Computed values

## Tl3InH4S4 (space group P1)
HSE06+D3(BJ) results
remark: doubtful: the cell and its end members may not have kept one structure
enthalpy of mixing ΔH_mix from the P1̄ end members InHS and TlHS: -7.470 meV/atom